Calculated properties

According to r2SCAN+rVV10, Y4HgTe3 (Cmmm, No. 65) has an intermediate-to-maximum principal plasma frequency ratio of 0.95, a solar absorptance αs (flat surface) of 57 %, a T_vis (daylight, 10 nm thick film) of 50 %, a −Re(ε)/Im(ε) at a wavelength of 633 nm of 0.00, a reflectance at 633 nm of 38 % and a difference in %R between polarizations (λ = 633 nm) of 4 points.

According to DFT (r2SCAN), HfTiN (Cmmm, No. 65) has an intermediate-to-maximum principal plasma frequency ratio of 0.57, a solar absorptance αs (flat surface) of 48 %, a T_vis (daylight, 10 nm thick film) of 28 %, a −Re(ε)/Im(ε) at a wavelength of 633 nm of 0.00, a reflectance at 633 nm of 47 % and a difference in %R between polarizations (λ = 633 nm) of 5 points.

At the DFT (r2SCAN) level, ErCu2Ga2 (P4/nmm, No. 129) shows an intermediate-to-maximum principal plasma frequency ratio of 1, a solar absorptance αs (flat surface) of 33 %, a T_vis (daylight, 10 nm thick film) of 41 %, a −Re(ε)/Im(ε) at a wavelength of 633 nm of 1.08, a reflectance at 633 nm of 69 % and a difference in %R between polarizations (λ = 633 nm) of 4 points.

At the DFT (r2SCAN) level, CoTi4S8 (C2/m, No. 12) shows an intermediate-to-maximum principal plasma frequency ratio of 1, a solar absorptance αs (flat surface) of 62 %, a T_vis (daylight, 10 nm thick film) of 41 %, a −Re(ε)/Im(ε) at a wavelength of 633 nm of 0.00, a reflectance at 633 nm of 37 % and a difference in %R between polarizations (λ = 633 nm) of 6 points.